We ran r²SCAN shifted to the HSE06 gap on rhombohedral Na2SiTeO6 (space group R3, #146) and found that its direct absorption onset at α = 1 μm⁻¹ is 5.57 eV, its calculated absorption onset relative to the band gap is 0.30 eV, its direct absorption onset at α = 10 μm⁻¹ is 5.92 eV, its direct absorption coefficient at 589 nm is 0.00 per μm and its photovoltaic efficiency limit of a 0.5 μm film from direct optical transitions is 0.0 %.